First-principles data

[r²SCAN + T-matrix] 3C-silicon carbide (space group F-43m, #216), Ga-for-Si substitution, net charge -1 e (remark: not checked against measurements; the defect's scattering is probably a little low; a charged defect's resonance can depend on the cell's size): lowest resonance frequency of phonon scattering from scattering phase shifts, sharp and broad resonances alike = 6.1 THz
[r²SCAN + T-matrix] MgO (space group Fm-3m), Na on Mg's site, charge -1 (remark: not checked against measurements; the defect's scattering is probably a little low; a charged defect's resonance can depend on the cell's size): lowest resonance frequency of phonon scattering from scattering phase shifts, sharp and broad resonances alike = 9.1 THz
[r²SCAN + T-matrix] cubic diamond (carbon), Si interstitial defect, neutral defect with 2 unpaired electrons (remark: not checked against measurements; leaves out scattering by the defect's spin or reorientation): lowest resonance frequency of phonon scattering from scattering phase shifts, sharp and broad resonances alike = 9.3 THz
[r²SCAN + T-matrix] silicon-I, Ir substitutional, net charge +1 e (remark: not checked against measurements): lowest resonance frequency of phonon scattering from scattering phase shifts, sharp and broad resonances alike = 2.4 THz
[HSE06 (partly with r²SCAN force constants) + T-matrix] sapphire (alumina), Ba-for-Al substitution, net charge -1, off-centre Ba in the optimised geometry (remark: not checked against measurements; the defect's scattering is probably a little low; a charged defect's resonance can depend on the cell's size): lowest resonance frequency of phonon scattering from scattering phase shifts, sharp and broad resonances alike = 3.8 THz